First-principles data

GGA-PBEsol run on B2 ErZn in Pm-3m, no. 221 finished: net spin moment = 1.19 μ_B/atom
rVV10 run on C2HI5 in Pnma, no. 62, under 1.5 GPa pressure finished: V/N = 28.5 Å3/atom
r²SCAN run on In8AlGaP6As4 in C2 finished: V/N = 25.6 Å3/atom
r²SCAN run on beta-SnS in Cmcm, no. 63, (001) plane strained biaxially by +3%, remaining dimensions unchanged finished: computed smallest direct gap = 1.135 eV [experiment: unstrained SnS (orthorhombic, Pnma): smallest direct gap 1.3 eV (approximate)]
HSE run on La3Rh2NiSn3 in P-62m, no. 189 finished: DOS within ~0.2 eV of EF = 0.417 states/eV per atom, Voigt–Reuss–Hill shear modulus = 43.81 GPa, E_VRH = 114.2 GPa, c11 = 144.8 GPa, c12 = 66.81 GPa, c13 = 72.87 GPa
SevenNet-l3i5 (machine-learned potential) run on UWN4 in P4/mmm, no. 123, (001) biaxial strain, ε = +0.5% finished: total energy per atom referenced to zero strain = 0.872 meV/atom, average in-plane stress (tensile positive) = 2.560 GPa
PET-OMat-S (machine-learned potential) run on Ni3Fe in I4/mmm, on the lattice of Ni3Sn finished: B0 = 89 GPa
PET-OMat-S (machine-learned potential) run on In2BiSe in P4/mmm, no. 123 finished: Voigt–Reuss–Hill shear modulus = 17.55 GPa, E_VRH = 46.44 GPa, c11 = 65.90 GPa, c12 = 48.01 GPa, c13 = 15.22 GPa, c33 = 105.0 GPa
r2SCAN+D3(BJ) run on GaAs5Se6Te3 in P3m1, no. 156, (0001) biaxial strain, ε = -3% finished: total energy per atom referenced to zero strain = 17.18 meV/atom, average in-plane stress (tensile positive) = -3.914 GPa
evGW0@r2SCAN run on LaInS2 in R-3m, no. 166, (0001) biaxial strain, ε = +1.5% finished: computed smallest direct gap = 2.857 eV
GGA-PBEsol run on cubic Mg2Ge (remark: without LO-TO splitting) finished: highest optical phonon frequency at Γ = 254 cm-1
GGA-PBEsol run on Sc5CoGa4 in P4/mmm, no. 123, (001) biaxial strain, ε = -2% finished: average in-plane stress (tensile positive) = -1.372 GPa
r²SCAN run on LiZrNiIn in P-43m, no. 215 finished: D_calc = 6.767 g/cm³, mean nearest-neighbor separation = 2.644 Å, lattice constant a = 6.436 Å
PBEsol+DMFT run on SrRhF6 in R-3m finished: largest local d moment surviving at long times in the paramagnet = 0.922 Bohr magnetons, largest instantaneous d-shell moment m_inst = 1.354 Bohr magnetons
SevenNet-l3i5 (machine-learned potential) run on Pb2TiO3F2 in P4/nmm finished: V/N = 14.9 Å3/atom
GGA-PBEsol run on Ge4SnSTe4 in R-3m, no. 166 finished: ΔHf = -0.14 eV atom⁻¹
HSE run on CsPdO6Br in P312, +2.25% biaxial strain in the (11-20) plane finished: computed smallest direct gap = 3.180 eV, total energy per atom referenced to zero strain = 4.847 meV/atom, average in-plane stress (tensile positive) = 2.301 GPa
HSE run on TiCo3 in Fm-3m, no. 225 (remark: doubtful) finished: net spin moment = 0.99 μ_B/atom
LDA run on Cd2Ru3O8 in C2/m, no. 12 (remark: doubtful: it includes the strain energy of another functional's geometry) finished: ΔHf = -1.29 eV atom⁻¹
HSE run on PtFe5 in C2/m, no. 12, without spin polarization finished: computed band-gap energy = 0.00 eV
GGA-PBEsol run on MgTiAg4 in Cmmm, +1.5% uniaxial strain along [100] finished: V/N = 16.8 Å3/atom
HSE run on SrTiH4 in R-3m, no. 166 finished: ΔHf = -0.34 eV atom⁻¹
vdW-DF-C09 run on Sr3SiSe in Imma finished: V/N = 35.8 Å3/atom
OFR2 run on Zr6Ge2N in P-31m, no. 162 finished: ΔHf = -0.60 eV atom⁻¹